SrZrCu2Zn2 [P-3m1] / GGA-PBEsol / formation enthalpy: -0.20 eV atom⁻¹
Ca2SnF8 (calcium tin fluoride) [C2/m] / r2SCAN+D3(BJ)-ATM / formation enthalpy: -3.58 eV atom⁻¹
Y3AsBi2 [P-3m1] / GGA-PBEsol / formation enthalpy: -1.15 eV atom⁻¹
Pt-Pd-Li-Ag compound Pt4Pd6LiAg [I4/mmm] / BEEF-vdW / formation enthalpy: -0.10 eV atom⁻¹